Simulation summary

Mg<sub>3</sub>Pd<sub>3</sub>In (R-3m, no. 166); DFT-r2SCAN; Pd 4d orbital occupancy per atom: 9.6; Pd 4d-band center vs. E<sub>F</sub> (occupied states): -3.48 eV; In 5s orbital occupancy per atom: 1.3; In 5s-band center vs. E<sub>F</sub> (occupied states): -6.42 eV; In 5p orbital occupancy per atom: 2.8; In 5p-band center vs. E<sub>F</sub> (occupied states): -3.10 eV
Hf<sub>3</sub>RhPd<sub>2</sub>Ga<sub>3</sub> (P-6, no. 174); DFT-r2SCAN; plasma frequency ω<sub>p</sub>: 3.14 eV; r.m.s. Fermi speed: 5.39 ×10⁵ m/s; λ × ρ<sub>0</sub>: 28.1 ×10⁻¹⁶ Ω m²; minimum plasma frequency: 0.79 eV; Drude plasma energy (maximum over directions): 5.33 eV; electrical resistivity times electron mean free path (ρ·λ) for transport along the best axis: 9.88 ×10⁻¹⁶ Ω m²
Ti<sub>2</sub>Ni<sub>9</sub>Ge (P4/mmm, no. 123); DFT-r2SCAN; E<sub>form</sub>: -0.4 eV/atom
La<sub>2</sub>Ti<sub>3</sub>O<sub>9</sub> (I23, no. 197); r2SCAN+SOC; electronic band gap at the r2SCAN+SOC level: 2.37 eV